Calculated properties

A Li-for-Cr substitution (LiCr) (12-fold site) in Cr23C6 [#225] (1 out of 23) was studied in DFT-r2SCAN, where its unit-cell edge length a equals 10.48 angstrom, its doped-site bond distance d_avg, averaged over the 12 nearest neighbours equals 2.563 angstrom and its change in average atomic volume equals -0.159 %.
A Nb-for-W substitution (NbW) in MoWO6 [#99] (1 out of 4) was studied in AM05 (remark: doubtful: it includes the strain energy of another functional's geometry), where its substitution energy E_sub equals -0.1 eV.
Within DFT-PBEsol, LaRhPdIn2 [#129] is found to have a cell volume per atom of 22 Å^3/atom.
Within PBEsol+SOC, the (100) surface of USbTe [P4/nmm] (4.2 Å film) (remark: doubtful: the cells may be in different spin or electronic states, so their differences needn't come from the stated change) is found to have a DOS near EF (about ±0.2 eV) of 1.819 states/eV per atom, a maximum local spin moment of 2.220 μ_B and a maximum on-site orbital magnetic moment (absolute value) of 3.160 μ_B.
Within HSE12s, a (1 0 0)-oriented KLiCrO4 surface [#82] (11.0 Å thick film) is found to have an ionisation energy of 7.0 eV.
Within DFT-PBEsol, Pt4Pd4Bi [I4/mmm] is found to have an E_f of -0.1 eV/atom.
A two-dimensional (2D) nanosheet of ZnB2C8N8 was studied in DFT-HSE06, where its conduction band minimum below the vacuum level equals 3.9 eV.
Within r2SCAN+D3(BJ), a (0 1 0)-oriented InGa3N2As2 surface [#8] (9.0 Å thick film) is found to have a conduction band minimum below the vacuum level of 4.4 eV.